DFT results

Task: estimate the v2-sregTM result for tetragonal Ru$_{2}$EuSi$_{2}$ [I4/mmm].
Answer: electronic DOS in a window of about ±0.4 eV centered on the Fermi energy 1.471 states/eV per atom, spin polarization P close to the Fermi level 68.56 % and maximum local spin moment 6.367 Bohr magnetons

Task: estimate the optB88-vdW result for a V$_{Ca}^{×}$ center (next to 2 Al, 6 Ca and 6 Mg) in monoclinic AlMg$_{5}$Ca$_{6}$ [C2/m] (cell size N$_{atoms}$ = 24).
Answer: electronic DOS in a window of about ±0.4 eV centered on the Fermi energy 0.749 states/eV per atom

Q: What does HSE06 give for a W$_{Sc}$ center (8-fold site) in orthorhombic NiSc$_{3}$C$_{4}$ [Immm] (substitution level 1/12)?
A: The electronic DOS in a window of about ±0.4 eV centered on the Fermi energy is 0.213 states/eV per atom.

Task: estimate the PBEsol result for a Si$_{O}$ center (site 1 of 2) in rhombohedral Ni$_{4}$BaO$_{8}$ [R-3m] (substitution level 1/16) (remark: doubtful).
Answer: electronic DOS in a window of about ±0.4 eV centered on the Fermi energy 0.442 states/eV per atom, spin polarization P close to the Fermi level 21.94 %, total magnetization of the cell 4.144 Bohr magnetons and maximum local spin moment 1.115 Bohr magnetons

Q: What does AM05 give for Li substituting for Fe (8-fold site) in Fe5Si3 [P63/mcm] (10% Li)?
A: The electronic DOS in a window of about ±0.4 eV centered on the Fermi energy is 0.841 states/eV per atom, the spin polarization P close to the Fermi level is -21.56 %, the total magnetization of the cell is 10.78 Bohr magnetons and the maximum local spin moment is 1.450 Bohr magnetons.

Q: What does SCAN+rVV10 give for Re substituting for Al (site 2 of 3) in WAl5 [P6322] (10% Re)?
A: The electronic DOS in a window of about ±0.4 eV centered on the Fermi energy is 0.339 states/eV per atom.

Q: What does r²SCAN give for a La$_{Ba}$ center in cubic FeZrBa$_{2}$O$_{6}$ [Fm-3m] (substitution level 1/6)?
A: The electronic DOS in a window of about ±0.4 eV centered on the Fermi energy is 0.162 states/eV per atom, the spin polarization P close to the Fermi level is 91.32 %, the total magnetization of the cell is 13 Bohr magnetons and the maximum local spin moment is 3.664 Bohr magnetons.

Q: What does r²SCAN give for orthorhombic VMo$_{2}$WSe$_{8}$ [Pmm2]?
A: The electronic DOS in a window of about ±0.4 eV centered on the Fermi energy is 0.323 states/eV per atom.

Q: What does PBEsol give for a Cs$_{Ba}$ center (next to 8 Ba, 4 Ca and 2 Sr) in tetragonal ordered Ba$_{0.5}$Sr$_{0.25}$Ca$_{0.25}$ [P4mm] (substitution level 1/16)?
A: The electronic DOS in a window of about ±0.4 eV centered on the Fermi energy is 1.397 states/eV per atom.

Task: estimate the r²SCAN result for cubic BiZr [P2$_{1}$3].
Answer: electronic DOS in a window of about ±0.4 eV centered on the Fermi energy 0.465 states/eV per atom

Task: estimate the PBEsol result for a neutral Ni-on-Al antisite (next to 10 Al and 2 Ni) in NiAl3 [Pmmm] (32-atom cell).
Answer: electronic DOS in a window of about ±0.4 eV centered on the Fermi energy 0.384 states/eV per atom

Q: What does TPSS give for a Co$_{Au}$ center in hexagonal Au$_{2}$Nb [P6/mmm] (substitution level 1/18)?
A: The electronic DOS in a window of about ±0.4 eV centered on the Fermi energy is 0.397 states/eV per atom.